Simulation summary

crystal & symmetry & method & elastic stiffness constant C44 [GPa] & Hill-averaged Poisson ratio & polycrystalline longitudinal sound velocity [km s⁻¹] & shear sound speed (polycrystalline) [km s⁻¹] & ΘD (elastic) [K] \\
\hline
Zn2CdTe3 & P3m1, #156 & PET-OMAD-S (machine-learned potential) & 17.05 & 0.311 & 3.509 & 1.839 & 197.0 \\